With DD-PBE0, we obtain for substitutional Cl on the O site in amorphous In-Zn-O (In:Zn = 1:2) (remark: a learned potential made the glass; not checked against measurements; some of its traps are shallow in r2SCAN, and may ionise in a larger cell) a standard deviation over sites of the transition level (+1/-1) of 0.49 eV. Calculations on a single H trapped at an O vacancy in amorphous In–Ga–O with an In:Ga cation ratio of 2:1 (In–H–In bridge in charge state -1, bonds of 1.88 and 2.07 Å, min. H···O separation 2.55 Å) with DFT (r2SCAN) (remark: a learned potential made the glass; this method's wavenumbers just missed their lab check) yield a highest harmonic wavenumber of H of 1358 cm-1 and a Bader charge of H of -0.50 e. Calculations on missing O atom with 2 H atoms added, near the boundary of amorphous Al₂O₃ on amorphous InGaZnO₄ (z = 2.4 Å into amorphous InGaZnO₄, with z = 0 at interface 1) with hybrid DFT (HSE06) (remark: one site in one model; a nearby site is lower; a lower state of another sort isn't counted; a lower structure may be missing; includes a wider rearrangement of the stack; not checked against measurements) yield a binding energy (positive if bound) relative to 2 separate atoms of interstitial H 4.7 Å into the amorphous InGaZnO4 (Fermi level at the CBM of amorphous InGaZnO4) of -0.19 eV. Calculations on the reaction O-H* + O-Hf(NEtMe)3* → (O)2Hf(NEtMe)2* + HNEtMe (later ligand exchange; following O-H* + Hf(NEtMe)4 → O-Hf(NEtMe)3* + HNEtMe; the grafted Hf is bonded to two O of the surface) on a-InGaZnO₄ with 6.9 OH/nm² (lateral cell area of 1.16 nm²) with HSE06-D3(BJ)//r²SCAN+rVV10 (remark: r2SCAN+rVV10 missed its lab check on barriers; a higher saddle may lie on the way; may be largely strain; one patch of a glass that a learned potential made; other bonds change too) yield an overall barrier (largest rise from any state to a later one, desorption included) of 2.48 eV.